DFT results

| Formula | Space group | Method | Remark | Formation energy referenced to the Pmn21 phases of Ag2CdSiS4 and Ag2CdSiSe4 [meV per atom] |
|---|---|---|---|---|
| Ag4Cd2Si2SeS7 | Pm | LAK | doubtful: it includes the strain energy of another functional's geometry | 3.888 |